| Formula | Space group | Theory | Result | experimental value |
|---|---|---|---|---|
| KPuO2(CO3) | #194 | r²SCAN+U | largest local spin moment inside an integration sphere 2.43 μ_B | - |
| MgGeIrO6 | #163 | DFT (r2SCAN) | largest local spin moment inside an integration sphere 1.01 μ_B | - |
| Cr2AsTe6 | P-31m | r²SCAN+rVV10 | largest local spin moment inside an integration sphere 3.08 μ_B | - |
| Cs2SrU2O7 | #139 | r²SCAN+U | largest local spin moment inside an integration sphere 0.85 μ_B | - |
| Ba2Cu2GaF12 | P-1 | DFT (r2SCAN) | largest local spin moment inside an integration sphere 1.02 μ_B | - |
| V6CrCo | Pm-3 | DFT (r2SCAN) | largest local spin moment inside an integration sphere 1.36 μ_B | - |
| monoclinic gadolinium oxyorthosilicate | - | DFT (r2SCAN) | largest local spin moment inside an integration sphere 6.87 μ_B; stabilization energy of the best altermagnetic state over the best competing magnetic state -0.1 meV per magnetic atom | - |
| MoCrMn4 | #216 | DFT (r2SCAN) | largest local spin moment inside an integration sphere 3.06 μ_B | - |
| V6PdAl | Pm-3 | DFT (r2SCAN) | largest local spin moment inside an integration sphere 0.74 μ_B | - |
| Tl2CuF4 | #139 | r²SCAN+U | largest local spin moment inside an integration sphere 0.79 μ_B | - |
| V2MnPd9 | #123 | DFT (r2SCAN) | largest local spin moment inside an integration sphere 4.25 μ_B | - |
| KMgFe(PO4)2 | #14 | r²SCAN+U | largest local spin moment inside an integration sphere 3.94 μ_B; stabilization energy of the best altermagnetic state over the best competing magnetic state -3.0 meV per magnetic atom | - |
| Y2TiSi2 | P4/mbm | DFT (r2SCAN) | largest local spin moment inside an integration sphere 1.42 μ_B; stabilization energy of the best altermagnetic state over the best competing magnetic state -144 meV per magnetic atom | - |
| Zn2CrTa2O8 | #2 | r²SCAN+U | largest local spin moment inside an integration sphere 3.07 μ_B | - |
| NpSe2I2 | #12 | r²SCAN+rVV10 | largest local spin moment inside an integration sphere 3.19 μ_B | - |
| ordered ScMg0.75Zn0.25 | #123 | DFT (r2SCAN) | largest local spin moment inside an integration sphere 0.23 μ_B | - |
| FeAl2I8 | #12 | r²SCAN+U+rVV10 | largest local spin moment inside an integration sphere 3.66 μ_B | - |
| Mg2Co2In | #127 | DFT (r2SCAN) | largest local spin moment inside an integration sphere 1.51 μ_B; stabilization energy of the best altermagnetic state over the best competing magnetic state -139 meV per magnetic atom | - |
| Sc2MnGeSi | #12 | DFT (r2SCAN) | largest local spin moment inside an integration sphere 3.13 μ_B | - |
| K2Cu2PaTe4 | #12 | r²SCAN+rVV10 | largest local spin moment inside an integration sphere 1.07 μ_B | - |
| Ba3Te | #166 | r²SCAN+rVV10 | largest local spin moment inside an integration sphere 0.06 μ_B | - |
| CrSb2S6 | C2/m | r²SCAN+rVV10 | largest local spin moment inside an integration sphere 2.64 μ_B | - |
| AuCm3O6 | #2 | DFT (r2SCAN) | largest local spin moment inside an integration sphere 6.42 μ_B | - |
| NiAs-type chromium antimonide | #194 | DFT (r2SCAN) | largest local spin moment inside an integration sphere 3.24 μ_B; avg. spin splitting (VBM − 1 eV to VBM) 0.337 eV; mean spin-splitting energy over the first 1 eV of the unoccupied bands 0.25 eV; largest transport spin polarization 0.0 %; stabilization energy of the best altermagnetic state over the best competing magnetic state 80 meV per magnetic atom | ordered moment = 2.7 μB (B8_1 (NiAs type), for Cr, given as 2S, below Neel point, neutron diffraction) |